Compound & Space group & Method & Remark & Formation energy [eV per atom] \\
\hline
ZrRu6P4 & P-6m2 & MS-B86bl & - & -0.73 \\
LaTiBiO6 & P312 & optB88-vdW & doubtful: it includes the strain energy of another functional's geometry & -2.61 \\
MgHfPdIn & F-43m & rSCAN & - & -0.41 \\
InAl4P3Bi2 & R3m & PBEsol & - & -0.15 \\
ordered Al0.5Ga0.5N & Cmmm & MACE-MPA-0 (machine-learned potential) & - & -0.96 \\
PbZn4Se2Te3 & R3m & PBEsol+D3(BJ) & doubtful: it includes the strain energy of another functional's geometry & -0.29 \\
RbNa2TaSe4 & I-42m & PBEsol & - & -0.98 \\
Au2TlBiCl6 & R-3 & MACE-MPA-0 (machine-learned potential) & - & -0.72 \\
PbMgSnTe3 & Imm2 & PBEsol & - & -0.48 \\
FrCs3Br4 & Cmmm & PET-MAD-S 1.6 (machine-learned potential) & - & -2.09 \\
AgCu2GaS4 & I-42m & LDA & doubtful: it includes the strain energy of another functional's geometry & -0.46 \\
LaZn2Al2 & I4/mmm & WC & - & -0.45 \\
Zr2VSe3Te3 & P3m1 & HSE06 & doubtful: it includes the strain energy of another functional's geometry & -1.12 \\
LaAuZn & P-6m2 & LAK & - & -0.72 \\
MgTiIrGa & F-43m & PBEsol & - & -0.57 \\
Sc2SnO & R-3m & LDA & doubtful: it includes the strain energy of another functional's geometry & -1.98 \\
Cu3Ir4Pb2 & P-3m1 & PBEsol & - & 0.43 \\
NbIrSi2 & Pmc21 & r2SCAN & - & -0.43 \\
RbMgAsBrCl5 & P1 & BEEF-vdW & - & -1.47 \\
Ti4Mo3Rh & Pmmm & PBEsol & - & -0.30 \\
SnZr2S2Se4 & C2 & HSE06+D3(BJ) & - & -1.20 \\
YAuAgMg & F-43m & r2SCAN & - & -0.57 \\
Ga4AlN2As3 & R3m & PET-OMat-S (machine-learned potential) & - & -0.18 \\
RuNi2Zn3 & P4/mmm & AM05 & doubtful: it includes the strain energy of another functional's geometry & -0.12 \\
SnHgSeTe & Pmc21 & optB88-vdW & - & -0.17 \\
ZrWSe4 & P2/m & r²SCAN+rVV10 & - & -0.88 \\
MnBi2O6 & P-31m & HSE06 & not the ground state; doubtful & -0.92 \\
Sn4S2SeTe & R3m & PBEsol & - & -0.41 \\
TlCdAsCl6 & P312 & MACE-MPA-0 (machine-learned potential) & - & -1.03 \\
NiAu2Cu & Pmmm & r²SCAN+rVV10 & - & 0.04 \\
K2CaZnF6 & Fm-3m & BEEF-vdW & - & -3.15 \\
CsYSeTe & R3m & r2SCAN & - & -1.84 \\